Computed values

NaLiTe (P4/nmm, #129), (100) surface, 6.7 Å thick layer; rMS-RPBEl; conduction band minimum below the vacuum level: 2.37 eV
Hf2Ge (I4/mcm), Re substituting for Hf, 1 in 16; r2SCAN+SOC (remark: doubtful: it includes the strain energy of another functional's geometry); substitution energy: 1.52 eV